With DFT-r2SCAN, we obtain for Mg₅Au₆Ga (space group Immm, No. 71) a permittivity at 633 nm (ε1) of -31 and a permittivity at 633 nm (ε2) of 18.
With DFT-r2SCAN, we obtain for SmPd₃S₄ (space group Pm3̄n, No. 223) a permittivity at 633 nm (ε1) of 10 and a permittivity at 633 nm (ε2) of 16.
With DFT-r2SCAN, we obtain for perovskite-type ErRh₃B a permittivity at 633 nm (ε1) of 14 and a permittivity at 633 nm (ε2) of 27.
With DFT-r2SCAN, we obtain for La₃YS₄ (space group C2/m, No. 12) a permittivity at 633 nm (ε1) of -3.7 and a permittivity at 633 nm (ε2) of 2.2.
With DFT-r2SCAN, we obtain for Cu4GaGe (space group Cmcm) a permittivity at 633 nm (ε1) of -17 and a permittivity at 633 nm (ε2) of 16.
Calculations on YPd₅Au₂ (space group I4/mmm, No. 139) with DFT-r2SCAN yield a permittivity at 633 nm (ε1) of -4.3 and a permittivity at 633 nm (ε2) of 22.
With DFT-r2SCAN, we obtain for Mg₅In₄Al (space group P4/mmm, No. 123) a permittivity at 633 nm (ε1) of -14 and a permittivity at 633 nm (ε2) of 28.
With DFT-r2SCAN, we obtain for CaPtCu (space group Imma) a permittivity at 633 nm (ε1) of -6.0 and a permittivity at 633 nm (ε2) of 16.
Calculations on Mg₈RhGe₂ (space group C2/m, No. 12) with DFT-r2SCAN yield a permittivity at 633 nm (ε1) of 3.9 and a permittivity at 633 nm (ε2) of 30.
Calculations on Mg6Au5Zn (space group Immm) with DFT-r2SCAN yield a permittivity at 633 nm (ε1) of -32 and a permittivity at 633 nm (ε2) of 14.
Calculations on TiNiPdPt (space group I4̄m2, No. 119) with DFT-r2SCAN yield a permittivity at 633 nm (ε1) of 20 and a permittivity at 633 nm (ε2) of 36.
Calculations on As4Te3 (space group R-3m) with r2SCAN+rVV10 yield a permittivity at 633 nm (ε1) of -7.5 and a permittivity at 633 nm (ε2) of 56.
Calculations on BaPa₄O₁₀ (space group I4/mmm, No. 139) with DFT-r2SCAN yield a permittivity at 633 nm (ε1) of 3.7 and a permittivity at 633 nm (ε2) of 0.72.
Calculations on Ta₃Al₂Si₄ (space group C2, No. 5) with DFT-r2SCAN yield a permittivity at 633 nm (ε1) of 9.7 and a permittivity at 633 nm (ε2) of 17.
Calculations on Y2CuB2 (space group Cmmm) with DFT-r2SCAN yield a permittivity at 633 nm (ε1) of 1.4 and a permittivity at 633 nm (ε2) of 7.3.
With DFT-r2SCAN, we obtain for In₂Ga₉Al (space group P4/mmm, No. 123) a permittivity at 633 nm (ε1) of -51 and a permittivity at 633 nm (ε2) of 26.
Calculations on Nb₂Ga₃Al₄ (space group C2/m, No. 12) with DFT-r2SCAN yield a permittivity at 633 nm (ε1) of 21 and a permittivity at 633 nm (ε2) of 27.
With DFT-r2SCAN, we obtain for Hf₂NiGe (space group P2₁/m, No. 11) a permittivity at 633 nm (ε1) of -1.2 and a permittivity at 633 nm (ε2) of 15.
With DFT-r2SCAN, we obtain for TiGa3 (space group Pm-3m) a permittivity at 633 nm (ε1) of 4.0 and a permittivity at 633 nm (ε2) of 17.
With DFT-r2SCAN, we obtain for ScRh₄ZnGa₂ (space group P4/mmm, No. 123) a permittivity at 633 nm (ε1) of 7.1 and a permittivity at 633 nm (ε2) of 18.
Calculations on TbTiGe (space group P4/nmm) with DFT-r2SCAN yield a permittivity at 633 nm (ε1) of 9.4 and a permittivity at 633 nm (ε2) of 19.
Calculations on LaRh₃P (space group I4mm, No. 107) with DFT-r2SCAN yield a permittivity at 633 nm (ε1) of 1.4 and a permittivity at 633 nm (ε2) of 22.
With r2SCAN+rVV10, we obtain for rock-salt LaS (space group Fm-3m) a permittivity at 633 nm (ε1) of -3.4 and a permittivity at 633 nm (ε2) of 2.0.
With DFT-r2SCAN, we obtain for Y₃CuIn₅ (space group P6̄2m, No. 189) a permittivity at 633 nm (ε1) of 3.2 and a permittivity at 633 nm (ε2) of 19.
Calculations on RhIr2 (space group P4/mmm) with DFT-r2SCAN yield a permittivity at 633 nm (ε1) of -28 and a permittivity at 633 nm (ε2) of 40.
Calculations on Ca₄Al₃Si (space group Pmm2, No. 25) with DFT-r2SCAN yield a permittivity at 633 nm (ε1) of -4.2 and a permittivity at 633 nm (ε2) of 18.
Calculations on Ag₂PdGeSe₄ (space group I4̄, No. 82) with r2SCAN+rVV10 yield a permittivity at 633 nm (ε1) of 1.7 and a permittivity at 633 nm (ε2) of 4.4.
With DFT-r2SCAN, we obtain for Pd4Ag3Bi (space group I4/mmm) a permittivity at 633 nm (ε1) of -6.3 and a permittivity at 633 nm (ε2) of 16.
Calculations on RuRh (space group P6̄m2, No. 187) with DFT-r2SCAN yield a permittivity at 633 nm (ε1) of -19 and a permittivity at 633 nm (ε2) of 50.
Calculations on lanthanum sesquicarbide (space group I4̄3d, No. 220) with DFT-r2SCAN yield a permittivity at 633 nm (ε1) of -2.5 and a permittivity at 633 nm (ε2) of 5.9.
Calculations on LaThNi₂ (space group P2₁/m, No. 11) with DFT-r2SCAN yield a permittivity at 633 nm (ε1) of -2.4 and a permittivity at 633 nm (ε2) of 22.
With DFT-r2SCAN, we obtain for La₂Cu₃GaSn₄ (space group P4̄m2, No. 115) a permittivity at 633 nm (ε1) of -1.9 and a permittivity at 633 nm (ε2) of 24.